Simulation summary

| Crystal | Symmetry | Case | Functional | Result |
|---|---|---|---|---|
| Co₂FeNi | P4mm | - | DFT (PBEsol) | density of states within about 0.2 eV of the Fermi level 0.859 states/eV per atom; mean Fermi velocity 3.286 10⁵ m/s; spin polarisation near the Fermi level -58.83 %; largest spin moment on one atom 2.641 μB |
| N₂NbTa | P6̄m2 | - | DFT (PBE) | density of states within about 0.2 eV of the Fermi level 0.070 states/eV per atom |
| C₂Ge₂HfSi₃ | P3m1 | - | DFT (PBEsol) | density of states within about 0.2 eV of the Fermi level 0.291 states/eV per atom |
| Hf4ZrCN4 | Imm2 | -1.6% biaxial strain in the (001) plane | r2SCAN meta-GGA | density of states within about 0.2 eV of the Fermi level 0.269 states/eV per atom; energy relative to the unstrained cell 11.45 meV/atom; mean in-plane stress, positive in tension -9.666 GPa |